Computed values

| Crystal | Functional | Remark | Result |
|---|---|---|---|
| gas-phase dissociative electron attachment e⁻ + In(C5Me5) → In + C5Me5⁻ | B2GP-PLYP-D3(BJ)//ωB97X-D3(BJ) | not checked against measurements | thermochemical onset at 0 K 1.77 eV |
| surface reaction CH3NH2_ads → CH3_ads + NH2_ads over Mo(110) | harmonic transition-state theory on optB88-vdW//rev-vdW-DF2 | the same calculation in rev-vdW-DF2 missed its lab check on barriers; a lower path, on which other bonds change too, may exist; probably too high; only an estimate, as no saddle converged | 200 °C forward rate constant, log10(k/s⁻¹) -1.8; 300 °C forward rate constant, log10(k/s⁻¹) 0.6; 400 °C forward rate constant, log10(k/s⁻¹) 2.4; log10 of the reverse reaction rate per site in s⁻¹ at unit coverages and 300 °C -10.0; log10 γ at 300 °C, γ = reaction probability per gas-surface collision -4.9 |